{"compound": "Rb2ReF7", "space_group": "C2/c", "method": "r²SCAN", "calculated Eg^dir [eV]": 2.20, "calculated energy gap including spin-orbit interaction [eV]": 1.89}
{"compound": "Cs2EuV4O12", "space_group": "P4/mmm", "method": "HSE06", "calculated Eg^dir [eV]": 0.53}
{"compound": "RbLaTeBr₂", "space_group": "No. 63", "method": "HSE06", "calculated Eg^dir [eV]": 1.78, "calculated energy gap including spin-orbit interaction [eV]": 1.50, "calculated direct band gap with SOC [eV]": 1.50}
{"compound": "C₁₅H₁₇O₄P", "space_group": "No. 4", "method": "HSE06", "calculated Eg^dir [eV]": 3.95, "calculated energy gap including spin-orbit interaction [eV]": 3.72}
{"compound": "KNa₂BiCl₆", "space_group": "No. 146", "method": "HSE06", "calculated Eg^dir [eV]": 5.13, "calculated energy gap including spin-orbit interaction [eV]": 4.01, "calculated direct band gap with SOC [eV]": 4.01}
{"compound": "RbLuPo₂", "space_group": "No. 166", "method": "HSE06", "calculated Eg^dir [eV]": 2.04, "calculated energy gap including spin-orbit interaction [eV]": 0.86, "calculated direct band gap with SOC [eV]": 1.13}
{"compound": "Na₂AgP₄O₁₂", "space_group": "No. 15", "method": "r²SCAN", "calculated Eg^dir [eV]": 1.42}
{"compound": "VF5", "space_group": "P212121", "method": "HSE06", "calculated Eg^dir [eV]": 4.98, "calculated energy gap including spin-orbit interaction [eV]": 4.97}